Computed values

Formula  Space group  System  Theory  Remark  Result
wurtzite AlN  -  Ni incorporated on the Al sublattice, spin magnetic moments of 3 and 2 μB in charge states 0 and -1, respectively  HSE06  such values missed their lab check  emission width at 0 K (electron capture at charge 0) 0.57 eV; emission width at 0 K (hole capture at charge -1) 0.55 eV
initially unpassivated iridium (111) surface with fluorine adsorbed to an areal density of 11.8 atoms/nm²  -  in-plane supercell area: 0.76 nm2  r²SCAN+rVV10  -  number of broken back bonds in the cell 0.0
isolated V atom on substrate-free 1T-SnS2 single layer with a cross-layer S vacancy pair on nearest-neighbour top and bottom sites  -  -  RPBE on r²SCAN+rVV10 geometries  the same calculation in r2SCAN+rVV10 missed its lab check; may not be converged  energy relative to the free atom (at the transition state for passing through) -3.50 eV; energy relative to an adatom on the pristine sheet (at the transition state for passing through) 0.83 eV
the gas-phase dissociative electron attachment e⁻ + SiMe3(OCH2CF3) → SiMe2(OCH2CF3) + CH3⁻  -  -  B2GP-PLYP-D3(BJ)//ωB97X-D3(BJ)  not checked against measurements  thermochemical threshold energy at 0 K 3.95 eV
the gas-phase dissociation Sn(vinyl)⁻ → Sn + C2H3⁻  -  -  ωB97M-V//ωB97X-D3(BJ)  not checked against measurements; an atom's spin-orbit lowering may be too small  dissociation energy at 0 K 2.94 eV
MgO  No. 225  H incorporated on the O sublattice, chemical potentials referenced to the elemental phases  r²SCAN with HSE06 band edges  not checked against measurements  formation energy with Fermi level in mid gap 5.03 eV; most stable charge with Fermi level in mid gap 1 e
gas-phase dissociative ionization e⁻ + GeMe3(iPr) → GeMe3 + iPr⁺ + 2 e⁻  -  -  PBE0-D3(BJ)//ωB97X-D3(BJ)  not checked against measurements  thermochemical threshold energy at 0 K 10.37 eV
polar o-ZrO2 with 3.12% of the cations replaced by Mg and 1.56% of the O sites left vacant as compensation  -  (001) film with εxx = εyy = 0% in the film plane, one quasirandom Zr31MgO63 supercell, monodomain, index 1 for the long axis, index 3 for the polarization direction relative to fluorite  r2SCAN  not checked against measurements  piezoelectric constant e33 -1.31 C/m²; piezoelectric constant e31 -1.78 C/m²; piezoelectric constant e32 -1.83 C/m²; piezoelectric constant e15 -0.29 C/m²; piezoelectric constant e24 0.70 C/m²